Calculated properties

| formula | symmetry | functional | remark | result |
|---|---|---|---|---|
| Pd4Ni4Pt | I4/mmm | PET-OMat-S (machine-learned potential) | - | elastic constant C44 96.11 GPa; highest zone-centre vibration of the computed cell 217.3 cm⁻¹; energy of mixing from Pd4Ni5 and Pd4Pt5 in the I4/mmm structure -8.503 meV/atom; Poisson's ratio (Hill average) 0.345; longitudinal speed of sound in a polycrystal 4.767 km/s; transverse speed of sound in a polycrystal 2.320 km/s |
| elpasolite Cs2NaUCl6 | - | PBEsol+U | doubtful | theoretical band gap 0.00 eV |
| Nb4TeSe3S4 | Pm | rVV10 | - | volume 21.9 Å³ per atom |
| Ca3RuO6 | R-3 | DFT (PBEsol) | doubtful | theoretical widest gap near the Fermi level 0.467 eV |